- reaction Ir(acac)(CO)2* → Ir(CH3C(O)CC(CH3)O)(CO)2* + H* on Ir(111) precovered with 2.5 acac per nm², 1.61 nm² cell, acac: acetylacetonate: rev-vdW-DF2 (remark: this method missed its lab check on clean surfaces' barriers) activation energy from the adsorbed reactant 0.83 eV, transition-state energy referenced to the vapor-phase reactant -0.65 eV, transition-state energy relative to that on the clean surface, both referenced to the gas phase 1.32 eV